Simulation summary

Formula	System	Method	Remark	Result
aqueous [Te(C3H3O4)(OH)3]	seesaw, singlet, ligand bound by 1 carboxyl O, protonated at carboxyl O; ligand, in any protonation state: malonate	B3LYP-D4/C-PCM with no outer waters	-	bond length from Te to the ligand's carboxyl O 2.354 Å; shortest bond length from Te to hydroxide 1.943 Å; longest bond length from Te to hydroxide 1.973 Å
amorphous mixed oxide of indium, gallium and zinc in the atomic proportions 2:1:3	Zn atom (bonded to 4 O; 3.12 Å from the defect) at an O vacancy holding one H (charge -1; as H on metal; the missing O was bonded to 3 In and 1 Zn; nearest metals In at 2.0 Å, In at 2.1 Å, Zn at 2.4 Å, Zn at 3.2 Å and Zn at 3.2 Å)	HSE06 on r2SCAN geometries	such values missed their lab check; a learned potential made the glass; it may ionize in a larger cell; metals trap two of the electrons, and in HSE06 such forms are almost never as stable as charge +1; includes a lasting rearrangement of the glass	quadrupole coupling C_Q of ⁶⁷Zn 13.7 MHz
MoCl4 adsorbed on Mo(321) precovered with 7.2 CH3 per nm²	1.11 nm² cell	rev-vdW-DF2	the layer rearranges into a higher form than its reference, and a lower one may exist; an adsorbed state may be short-lived; the search may have missed a lower arrangement of the layer	net Bader charge on the adsorbate -1.45 e; work function change on adsorption 1.04 eV; highest harmonic wavenumber of the adsorbate 293 cm-1
OH⁻-induced splitting of the Si–N bond of the water-solvated silicon nitride cluster SiF₃-N(SiH₃)₂	2 further explicit waters, etchant at 1 mol/L, associative path	ωB97M-V/SMD//B3LYP-D4	this method missed its lab check	Gibbs energy of the reactant complex relative to the separated reactants (25 °C) 34.4 kJ/mol; Gibbs energy of the intermediate relative to the separated reactants (adduct, 25 °C) -92.1 kJ/mol; Gibbs energy of the second transition state relative to the separated reactants (Si-N breaks and 2 H transfers, 25 °C) -9.1 kJ/mol; Gibbs energy of the product complex relative to the separated reactants (25 °C) -108.8 kJ/mol